Relaxed structures from a DFT study of Au on Ga's site at the perfect screw dislocation in GaAs (F-43m)

They can include metastable forms and reference structures, such as a clean host or a free molecule. Learned potentials proposed many of the starting structures, and made any amorphous part.

The defect in the dipole's cell (As288AuGa287, charge -2), relaxed in r2SCAN:
576
Lattice="21.2493 -19.6576 2.0034 20.655 19.6576 -2.0062 0 0 16.0337" pbc="T T T"
Ga 30.11 10.237 -0.963
As 13.845 9.349 -0.753
As 27.78 9.464 -0.752
Ga 13.841 6.898 -0.681
As 25.474 6.177 -0.562
Ga 16.16 10.185 -0.6
Ga 23.129 10.26 -0.567
As 16.155 12.635 -0.565
Ga 25.432 13.559 -0.591
As 18.515 6.122 -0.507
Ga 20.827 6.963 -0.488
As 20.815 9.419 -0.53
As 23.117 12.717 -0.506
Ga 18.462 13.482 -0.473
Ga 18.544 3.67 -0.363
As 18.437 15.933 -0.327
Ga 20.733 16.785 -0.294
Ga 40.702 0.393 0.027
As 20.656 19.234 -0.03
Ga 5.785 0.486 0.114
Ga 29.987 0.513 0.227
As 25.697 -3.661 0.375
Ga 14.122 -2.952 0.382
Ga 28.015 -2.812 0.44
As 5.685 2.926 0.387
Ga 35.91 3.623 0.488
Ga 8 3.703 0.619
As 11.853 -3.877 0.695
As 33.648 2.741 0.729
As 8.009 6.168 0.731
As 30.41 -6.932 0.823
Ga 11.811 -6.294 0.779
Ga 31.299 6.959 0.923
As 10.338 9.409 0.974
As 31.29 9.421 0.994
As 9.46 -6.963 1.125
Ga 10.329 6.95 1.058
Ga 32.718 -6.096 1.18
As 32.71 -3.615 1.247
As 28.949 6.249 1.221
Ga 12.668 10.193 1.2
As 12.727 2.788 1.328
Ga 28.97 3.821 1.295
Ga 26.622 10.278 1.295
As 15.02 6.094 1.37
Ga 24.312 6.994 1.449
As 17.329 9.376 1.421
As 24.302 9.451 1.421
As 26.619 12.742 1.365
Ga 14.99 13.456 1.431
Ga 7.04 -2.764 1.53
Ga 15.032 3.637 1.517
As 21.997 6.153 1.523
Ga 17.337 6.923 1.472
Ga 19.641 10.218 1.474
As 19.629 12.671 1.524
Ga 21.937 13.515 1.523
As 4.74 -3.638 1.586
Ga 35.041 -2.851 1.593
As 26.671 2.904 1.581
As 10.711 -0.564 1.66
As 19.714 2.849 1.677
Ga 22.02 3.697 1.663
As 21.901 15.967 1.68
As 34.906 -0.429 1.937
Ga 12.945 0.373 1.916
Ga 26.606 0.433 1.903
As 17.502 -0.452 2.019
As 24.334 -0.396 1.983
Ga 2.275 0.438 2.005
Ga 19.797 0.402 1.964
Ga 37.201 0.361 2.044
As 6.957 -0.329 2.096
As 19.994 -16.811 2.305
Ga 22.293 -15.958 2.314
As 22.198 -3.69 2.282
Ga 17.57 -2.903 2.272
Ga 24.501 -2.836 2.315
As 19.923 -6.983 2.443
Ga 22.232 -6.142 2.442
As 15.269 -3.749 2.404
As 37.165 2.817 2.408
Ga 4.526 3.732 2.409
As 22.278 -13.501 2.45
Ga 17.619 -12.732 2.506
Ga 24.588 -12.662 2.518
As 24.592 -10.203 2.545
Ga 19.933 -9.439 2.496
Ga 15.279 -6.203 2.543
As 15.315 -13.562 2.62
As 17.624 -10.273 2.553
As 26.913 -6.9 2.595
As 29.274 -3.614 2.586
Ga 10.612 -2.91 2.615
Ga 26.905 -9.354 2.673
As 9.174 3.018 2.72
Ga 32.504 3.696 2.74
Ga 12.966 -9.473 2.772
As 12.969 -7.021 2.78
Ga 29.246 -6.08 2.767
Ga 30.065 0.605 2.837
As 32.467 6.151 2.884
Ga 9.075 0.613 3.064
As 11.523 6.113 3.131
Ga 30.115 10.253 3.05
As 33.923 -7.016 3.181
Ga 8.29 -6.096 3.192
As 30.155 3.012 3.249
Ga 11.523 3.647 3.226
Ga 31.587 -2.882 3.32
Ga 13.843 6.924 3.33
Ga 27.792 7.007 3.276
As 13.834 9.383 3.257
As 27.786 9.466 3.274
As 8.316 -3.625 3.364
As 25.473 6.186 3.448
Ga 16.159 10.186 3.41
Ga 23.128 10.25 3.441
As 16.153 12.636 3.445
Ga 25.43 13.549 3.409
As 18.509 6.108 3.499
Ga 20.822 6.954 3.517
As 20.814 9.409 3.475
As 23.118 12.706 3.498
Ga 18.46 13.482 3.538
As 36.231 -3.758 3.562
As 16.219 2.812 3.581
Ga 18.533 3.654 3.645
Ga 25.497 3.728 3.565
Ga 38.523 -2.903 3.703
Ga 3.544 -2.832 3.651
As 23.188 2.888 3.687
As 18.434 15.935 3.688
Ga 20.731 16.789 3.721
As 27.934 -0.321 3.871
As 38.477 -0.452 3.966
As 3.386 -0.393 3.992
As 20.953 -0.424 3.994
Ga 16.265 0.373 3.963
Ga 23.231 0.438 3.965
Ga 40.756 0.399 4.016
As 20.648 19.238 4.005
As 13.937 -0.48 4.066
Ga 5.651 0.442 4.076
Ga 33.939 0.369 4.065
As 23.475 -16.77 4.292
Ga 18.809 -16.001 4.345
As 18.737 -3.724 4.291
Ga 21.037 -2.872 4.257
As 31.684 -0.551 4.291
Ga 18.761 -6.178 4.441
As 25.698 -3.634 4.379
Ga 14.078 -2.924 4.389
Ga 28.004 -2.755 4.424
As 5.706 2.91 4.396
As 18.8 -13.539 4.485
As 25.759 -13.471 4.529
Ga 21.107 -12.698 4.465
As 21.106 -10.239 4.502
Ga 23.419 -9.397 4.533
As 16.453 -7.015 4.534
As 23.413 -6.939 4.47
Ga 35.973 3.624 4.474
Ga 16.457 -9.47 4.574
Ga 25.73 -6.092 4.554
Ga 14.142 -12.747 4.663
Ga 28.072 -12.648 4.696
As 14.146 -10.294 4.729
As 28.077 -10.196 4.7
As 11.744 -3.657 4.682
As 33.665 2.794 4.663
Ga 7.993 3.837 4.679
As 30.416 -6.958 4.837
Ga 11.759 -6.143 4.78
As 7.986 6.259 4.754
Ga 30.404 -9.41 4.926
Ga 31.282 6.964 4.934
As 10.34 9.417 4.985
As 31.283 9.423 5.008
As 9.45 -6.939 5.143
Ga 10.333 6.962 5.064
Ga 32.771 -6.278 5.183
As 28.965 6.163 5.241
Ga 12.669 10.19 5.243
As 32.812 -3.865 5.252
Ga 28.973 3.688 5.332
Ga 26.609 10.289 5.302
As 12.72 2.737 5.365
As 15.014 6.074 5.373
As 17.332 9.363 5.423
As 24.296 9.448 5.432
As 26.602 12.742 5.379
Ga 14.988 13.445 5.444
Ga 7.062 -2.807 5.503
Ga 15.029 3.611 5.532
As 21.99 6.155 5.532
Ga 17.334 6.909 5.48
Ga 24.304 6.989 5.459
Ga 19.644 10.212 5.48
As 19.638 12.667 5.527
Ga 21.948 13.515 5.527
As 4.751 -3.655 5.584
Ga 35.088 -2.947 5.578
As 26.649 2.922 5.585
Ga 9.042 0.559 5.668
As 19.712 2.85 5.684
Ga 22.018 3.701 5.668
As 21.922 15.97 5.68
Ga 26.745 0.477 5.845
Ga 19.777 0.401 5.943
As 17.495 -0.459 5.969
As 35.138 -0.503 5.964
As 6.835 -0.386 6.024
As 24.434 -0.378 5.978
Ga 37.381 0.368 6.03
Ga 12.85 0.332 6.129
Ga 2.281 0.437 6.057
As 20.007 -16.808 6.308
Ga 22.303 -15.961 6.319
As 22.21 -3.682 6.296
Ga 17.56 -2.907 6.267
Ga 24.515 -2.821 6.329
As 15.261 -3.757 6.386
As 37.19 2.806 6.408
Ga 4.526 3.731 6.392
As 22.285 -13.504 6.457
Ga 17.623 -12.738 6.514
Ga 24.594 -12.661 6.528
Ga 19.934 -9.439 6.507
As 19.927 -6.981 6.456
Ga 15.276 -6.21 6.539
Ga 22.239 -6.137 6.453
As 15.312 -13.568 6.63
As 17.622 -10.277 6.565
As 24.589 -10.207 6.553
As 26.903 -6.925 6.598
As 29.228 -3.647 6.569
Ga 12.959 -9.474 6.748
Ga 26.908 -9.381 6.676
As 12.958 -7.018 6.73
As 9.168 2.872 6.652
Ga 29.225 -6.101 6.767
Ga 10.61 -3.009 6.829
Ga 32.449 3.633 6.792
As 31.646 -0.579 6.892
As 32.457 6.106 6.871
Ga 31.572 -3.004 7.141
As 10.696 -0.583 7.08
As 11.507 6.104 7.134
Ga 30.106 10.244 7.062
Ga 8.269 -6.103 7.216
Ga 11.478 3.643 7.2
As 33.917 -7.02 7.254
As 30.125 2.876 7.328
Ga 13.84 6.891 7.335
Ga 27.78 7.016 7.251
As 13.846 9.341 7.263
As 27.778 9.466 7.267
As 8.272 -3.645 7.406
Ga 16.164 10.168 7.411
As 16.165 12.615 7.442
Ga 25.433 13.558 7.428
As 18.515 6.121 7.512
As 25.47 6.18 7.455
Ga 20.827 6.962 7.53
As 20.815 9.417 7.488
Ga 23.129 10.259 7.451
As 23.118 12.716 7.513
Ga 18.469 13.471 7.54
As 36.221 -3.765 7.594
As 16.242 2.818 7.598
Ga 25.493 3.722 7.599
Ga 38.517 -2.911 7.72
Ga 3.566 -2.827 7.651
As 23.181 2.887 7.692
Ga 18.544 3.67 7.656
As 18.451 15.921 7.687
Ga 20.745 16.78 7.719
As 27.779 -0.391 7.946
Ga 33.8 0.311 7.877
Ga 23.23 0.435 7.935
As 38.453 -0.465 8.03
As 3.498 -0.383 8.005
As 20.931 -0.42 7.985
Ga 16.425 0.383 7.968
Ga 40.731 0.395 8.05
As 20.677 19.228 7.985
As 14.184 -0.501 8.056
Ga 5.794 0.486 8.129
As 23.473 -16.768 8.308
As 18.721 -3.721 8.295
Ga 21.023 -2.869 8.26
Ga 29.989 0.56 8.304
Ga 18.829 -15.998 8.351
Ga 18.75 -6.177 8.448
As 25.698 -3.656 8.39
Ga 14.121 -2.951 8.4
As 5.686 2.925 8.405
As 18.804 -13.541 8.492
As 25.762 -13.471 8.541
Ga 21.112 -12.701 8.47
As 21.105 -10.244 8.509
Ga 23.417 -9.403 8.543
As 16.438 -7.015 8.543
As 23.41 -6.949 8.48
Ga 28.016 -2.811 8.472
Ga 35.972 3.592 8.473
Ga 16.444 -9.474 8.583
Ga 25.725 -6.109 8.563
As 33.664 2.726 8.648
Ga 8 3.699 8.636
Ga 14.128 -12.752 8.671
Ga 28.069 -12.628 8.741
As 14.123 -10.284 8.734
As 28.076 -10.18 8.726
As 11.852 -3.875 8.715
As 8.008 6.164 8.748
As 30.405 -6.945 8.843
Ga 11.81 -6.291 8.799
Ga 30.41 -9.405 8.939
Ga 31.294 6.949 8.941
As 10.335 9.402 8.992
As 31.291 9.413 9.012
As 9.458 -6.958 9.148
Ga 10.328 6.944 9.074
Ga 32.717 -6.144 9.201
As 28.943 6.253 9.237
Ga 12.667 10.177 9.218
As 32.701 -3.669 9.284
As 12.726 2.788 9.345
Ga 28.965 3.828 9.309
Ga 26.62 10.279 9.313
As 15.018 6.093 9.388
As 17.327 9.376 9.441
As 24.3 9.452 9.44
As 26.618 12.742 9.385
Ga 14.993 13.43 9.427
Ga 7.041 -2.763 9.549
Ga 15.031 3.637 9.535
As 21.995 6.153 9.542
Ga 17.336 6.923 9.491
Ga 24.309 6.995 9.467
Ga 19.64 10.217 9.492
As 19.628 12.67 9.544
Ga 21.936 13.514 9.541
As 4.742 -3.639 9.605
Ga 35.039 -2.933 9.59
As 26.669 2.903 9.593
As 10.709 -0.563 9.68
As 19.714 2.849 9.696
Ga 22.02 3.697 9.682
As 21.901 15.966 9.7
As 34.876 -0.498 9.929
Ga 12.943 0.373 9.934
Ga 26.612 0.431 9.905
As 17.501 -0.453 10.037
As 24.338 -0.398 9.991
Ga 2.29 0.437 10.02
Ga 19.796 0.402 9.982
Ga 37.203 0.354 10.036
As 6.959 -0.328 10.116
As 20.002 -16.812 10.324
Ga 22.301 -15.958 10.333
As 22.193 -3.694 10.296
Ga 17.569 -2.904 10.289
Ga 24.496 -2.839 10.33
As 15.268 -3.751 10.421
As 37.155 2.799 10.432
Ga 4.526 3.731 10.428
As 22.279 -13.502 10.468
Ga 17.617 -12.754 10.522
Ga 24.589 -12.664 10.536
Ga 19.927 -9.45 10.513
As 19.919 -6.992 10.459
Ga 22.228 -6.147 10.458
As 15.303 -13.593 10.627
As 17.615 -10.291 10.568
As 24.589 -10.206 10.563
As 26.908 -6.907 10.613
Ga 15.278 -6.206 10.56
As 29.264 -3.628 10.606
Ga 10.611 -2.907 10.635
Ga 26.903 -9.36 10.691
As 9.174 3.017 10.739
Ga 12.965 -9.478 10.789
As 12.968 -7.026 10.798
Ga 29.24 -6.092 10.788
Ga 32.492 3.619 10.805
Ga 30.039 0.602 10.882
As 32.475 6.095 10.876
Ga 9.076 0.612 11.088
As 11.523 6.113 11.149
Ga 30.114 10.251 11.066
As 33.921 -7.037 11.203
Ga 8.288 -6.092 11.213
Ga 11.523 3.647 11.244
Ga 31.572 -2.908 11.346
As 30.132 3.004 11.269
Ga 13.842 6.925 11.349
Ga 27.789 7.006 11.297
As 13.832 9.383 11.279
As 27.786 9.465 11.291
As 8.314 -3.621 11.386
Ga 16.154 10.195 11.427
Ga 25.427 13.55 11.428
As 18.507 6.111 11.519
As 25.472 6.184 11.465
Ga 20.821 6.956 11.536
As 20.811 9.411 11.495
Ga 23.125 10.251 11.46
As 16.143 12.646 11.464
As 23.115 12.707 11.518
As 36.24 -3.793 11.553
As 16.219 2.812 11.599
Ga 25.5 3.727 11.583
Ga 18.453 13.487 11.554
Ga 38.525 -2.909 11.704
Ga 3.543 -2.833 11.669
As 23.191 2.886 11.703
Ga 18.533 3.656 11.664
As 18.421 15.939 11.706
Ga 20.719 16.791 11.737
As 27.914 -0.335 11.882
As 38.468 -0.464 11.964
As 3.387 -0.394 12.012
As 20.957 -0.426 12.008
Ga 16.265 0.374 11.981
Ga 23.237 0.435 11.978
Ga 40.747 0.391 12.012
As 20.632 19.239 12.015
As 13.937 -0.48 12.084
Ga 33.908 0.327 12.101
Ga 5.651 0.442 12.095
As 23.475 -16.773 12.314
As 18.736 -3.728 12.307
Ga 21.037 -2.875 12.274
As 31.641 -0.584 12.282
Ga 18.809 -16.015 12.363
As 25.687 -3.641 12.392
Ga 14.078 -2.924 12.407
As 5.706 2.91 12.415
As 18.791 -13.553 12.505
As 25.757 -13.474 12.547
Ga 21.101 -12.706 12.482
As 21.098 -10.247 12.519
As 16.451 -7.024 12.55
As 23.406 -6.946 12.487
Ga 18.759 -6.183 12.458
Ga 27.994 -2.774 12.45
Ga 35.963 3.607 12.514
Ga 16.453 -9.482 12.591
Ga 23.412 -9.404 12.55
Ga 25.722 -6.1 12.572
Ga 14.142 -12.773 12.682
Ga 28.071 -12.652 12.713
As 14.143 -10.315 12.742
As 28.073 -10.202 12.717
As 11.745 -3.659 12.699
As 33.669 2.753 12.714
Ga 7.993 3.839 12.697
Ga 11.759 -6.145 12.797
As 7.986 6.26 12.772
Ga 30.4 -9.416 12.943
As 30.408 -6.968 12.857
Ga 31.291 6.939 12.947
As 10.339 9.42 13.003
As 31.287 9.405 13.012
Ga 10.333 6.965 13.082
As 9.45 -6.941 13.159
Ga 32.762 -6.282 13.198
As 32.816 -3.879 13.265
As 28.967 6.158 13.258
Ga 12.666 10.201 13.263
Ga 26.609 10.288 13.319
As 12.72 2.738 13.383
Ga 28.978 3.687 13.378
As 15.014 6.076 13.392
As 17.326 9.374 13.443
As 24.296 9.447 13.448
As 26.602 12.742 13.395
Ga 7.058 -2.805 13.522
As 21.991 6.154 13.549
Ga 17.331 6.917 13.498
Ga 24.306 6.988 13.478
Ga 19.641 10.218 13.498
As 19.63 12.674 13.546
Ga 14.98 13.471 13.468
Ga 21.941 13.52 13.545
As 4.747 -3.654 13.604
Ga 35.105 -2.951 13.553
As 26.651 2.919 13.604
Ga 15.029 3.613 13.55
Ga 9.039 0.561 13.692
As 19.714 2.849 13.7
Ga 22.021 3.7 13.685
As 21.911 15.975 13.699
As 35.119 -0.57 13.945
Ga 26.743 0.475 13.865
As 17.498 -0.46 13.984
As 6.832 -0.384 14.045
As 24.434 -0.383 13.993
Ga 37.321 0.339 14.022
Ga 19.782 0.4 13.959
Ga 12.851 0.333 14.147
Ga 2.268 0.436 14.071
As 19.991 -16.819 14.333
Ga 22.289 -15.968 14.337
As 22.208 -3.685 14.313
Ga 17.561 -2.908 14.283
Ga 24.514 -2.827 14.346
As 15.262 -3.759 14.401
Ga 4.522 3.731 14.409
As 22.278 -13.511 14.475
Ga 17.615 -12.746 14.538
Ga 24.586 -12.669 14.545
Ga 19.93 -9.444 14.525
As 19.924 -6.985 14.473
Ga 22.236 -6.141 14.47
As 37.151 2.785 14.456
As 17.618 -10.284 14.583
As 24.581 -10.216 14.57
As 26.888 -6.94 14.614
Ga 15.276 -6.213 14.555
As 29.21 -3.672 14.57
As 15.305 -13.58 14.655
Ga 26.898 -9.391 14.692
As 12.959 -7.024 14.743
As 9.169 2.875 14.671
Ga 12.96 -9.482 14.763
Ga 29.205 -6.114 14.784
Ga 10.609 -3.01 14.845
As 31.631 -0.587 14.836
Ga 32.471 3.615 14.89
As 32.455 6.102 14.89
Ga 31.547 -2.974 15.123
As 10.696 -0.584 15.098
Ga 8.269 -6.103 15.231
Ga 11.479 3.646 15.218
As 11.508 6.108 15.151
As 33.913 -7.009 15.273
Ga 27.785 7.013 15.272
As 8.272 -3.645 15.422
As 30.132 2.863 15.358
As 36.2 -3.744 15.618
As 16.243 2.818 15.614
Ga 25.495 3.719 15.619
Ga 38.495 -2.899 15.738
Ga 3.557 -2.825 15.669
As 23.183 2.886 15.709
Au 33.722 0.289 15.902
As 38.424 -0.455 16.039
As 3.485 -0.381 16.023
As 20.935 -0.42 16.002
As 27.749 -0.394 15.974
Ga 16.427 0.382 15.984
Ga 23.234 0.434 15.953
As 14.186 -0.501 16.071
As 23.467 -16.769 16.324
As 18.723 -3.72 16.312
Ga 21.026 -2.869 16.278
Ga 18.789 -16.013 16.376
As 18.796 -13.55 16.514
Ga 21.102 -12.707 16.487
As 21.102 -10.248 16.527
As 23.406 -6.952 16.498
Ga 18.751 -6.176 16.465
As 25.761 -13.471 16.557
Ga 16.444 -9.472 16.601
Ga 23.413 -9.407 16.56
As 16.439 -7.012 16.559
Ga 25.721 -6.112 16.579
Ga 14.122 -12.75 16.7
As 28.078 -10.176 16.742
Ga 28.068 -12.625 16.757
As 14.123 -10.281 16.751
Ga 30.412 -9.393 16.956
